{"formula": "Rb₂NaMnH₆(112̄0) surface", "sg": "P3̄m1", "case": "5.9 Å film", "xc": "r²SCAN+SOC", "conduction band minimum below the vacuum level [eV]": 1.13}